Within HSE06, a (1 0 1)-oriented surface of NbIr4Al5 (P4/mmm) (8.7 Å film) (remark: doubtful: it includes the strain energy of another functional's geometry) is found to have a surface energy per unit area of 2.89 J m-2.
Within r²SCAN+SOC, neutral interstitial germanium (Ge_i) in GeNb2SiSb2 (P-4m2) (24-atom cell, from the pure elements) is found to have a defect formation energy of 5.30 eV.